The Li_Pd defect (5-fold site) in LaPd2SbP in Cmme (substitution level 1/12) was studied in r2SCAN, where its ΔE_sub equals 0.61 eV. The Rh_Ta defect in anti-CdI2-type tantalum hemicarbide (substitution level 1/18) was studied in r2SCAN+rVV10 (remark: doubtful: it includes the strain energy of another functional's geometry), where its ΔE_sub equals 1.96 eV. Within PBEsol, the Si_Al defect (site 3 of 4) in Ru5Rh2Al7 in P2/m (substitution level 1/14) is found to have a ΔE_sub of -0.45 eV. Cl substituting for C (site 4 of 4) in Ta7NbC4 in P3m1 (1 in 16) was studied in HSE06 (remark: doubtful: it includes the strain energy of another functional's geometry), where its ΔE_sub equals 5.33 eV. The Ag_Au defect in Sr2CoAuN in P4/mmm (substitution level 1/6) was studied in PBEsol, where its ΔE_sub equals 0.90 eV. Within PET-OMat-S (machine-learned potential), the Ag_Ti defect in Ti2Mo3Si3 in C2/c (substitution level 1/8) is found to have a ΔE_sub of 2.50 eV. Within LDA, the Ir_Nb defect in 2H-niobium disulfide (substitution level 1/8) (remark: doubtful: it includes the strain energy of another functional's geometry) is found to have a ΔE_sub of 1.65 eV. Within r2SCAN, the Nb_Mo defect (site 6 of 7) in Ti3Mo13 in Amm2 (substitution level 1/26) is found to have a ΔE_sub of 0.02 eV. Pt substituting for Co (6-fold site) in YCo4Al in P-6m2 (1 in 24) was studied in r2SCAN, where its ΔE_sub equals -0.94 eV. Within rVV10, the Cd_Au defect in Ca2Pd3AuSi4 in P-4m2 (substitution level 1/4) (remark: doubtful: it includes the strain energy of another functional's geometry) is found to have a ΔE_sub of 0.83 eV. The Os_Fe defect in MnFePt4Ga2 in P4/mmm (substitution level 1/4) was studied in N12 (remark: doubtful: it includes the strain energy of another functional's geometry), where its ΔE_sub equals 1.67 eV. Within PBEsol, the N_O defect (next to 2 W) in WTiO4 in Pmc2_1 (substitution level 1/16) is found to have a ΔE_sub of 1.59 eV. Within r2SCAN, the Pb_Ba defect in ordered Ba0.25Sr0.75O in Cmmm (substitution level 1/4) is found to have a ΔE_sub of 3.03 eV. Bi at the Al position in tetragonal AlPt3 in No. 127 (substituted fraction x = 1/8) was studied in PET-MAD-S 1.6 (machine-learned potential), where its ΔE_sub equals 3.13 eV. Within optB88-vdW, Y substituting for Pt in PtS in P42/mmc (1 in 16) (remark: doubtful: it includes the strain energy of another functional's geometry) is found to have a ΔE_sub of -3.02 eV. The Sb_Sn defect (next to 3 In, 4 Ni and 2 Rh) in RhNi5In3Sn3 in Pmm2 (substitution level 1/6) was studied in vdW-DF3-opt2 (remark: doubtful: it includes the strain energy of another functional's geometry), where its ΔE_sub equals 0.28 eV. Within PBEsol, the Te_Sb defect in ordered AlAs0.2Sb0.8 in I-4 (substitution level 1/16) (remark: doubtful) is found to have a ΔE_sub of 0.38 eV. The Si_In defect in ordered In0.25Ga0.75P0.75Sb0.25 in Pm (substitution level 1/4) was studied in HSE06 (remark: doubtful: it includes the strain energy of another functional's geometry), where its ΔE_sub equals 1.07 eV. Within PET-OMat-S (machine-learned potential), As substituting for Ge (6-fold site) in U3Cu4Ge4 in C2/m (1 in 12) is found to have a ΔE_sub of -0.14 eV. The Pd_Ta defect in Ba2LaTaO6 in R-3 (substitution level 1/4) was studied in PBEsol, where its ΔE_sub equals 9.97 eV. Rb substituting for Ba in tetragonal BaTiO3 in P4mm (1 in 8) was studied in r2SCAN+rVV10 (remark: doubtful: it includes the strain energy of another functional's geometry), where its ΔE_sub equals 5.16 eV. Within TM, the In_Mg defect in MgRhSb in F-43m (substitution level 1/8) is found to have a ΔE_sub of 0.23 eV. A substitutional vanadium impurity at the Nb site in HfNb2Mo in P4/mmm (substitution level 1/16) was studied in MACE-MPA-0 (machine-learned potential), where its ΔE_sub equals 0.15 eV. Within HSE06, the Si_Sn defect in YRh5SnP2 in P4/mmm (substitution level 1/4) is found to have a ΔE_sub of 0.53 eV.